TiMo$_2$SiC$_4$ [P3m1, trigonal], (11$\bar{2}$0) face, slab thickness = 8.3 Å by DFT (LDA) (remark: doubtful: it includes the strain energy of another functional's geometry) → surface energy σ 2.14 J m⁻²
MgBeSi2P4 [I-4], Sn substituting for Si (site 2 of 2), 1 in 10 by DFT (PBEsol) → substitution energy E$_{sub}$ 0.42 eV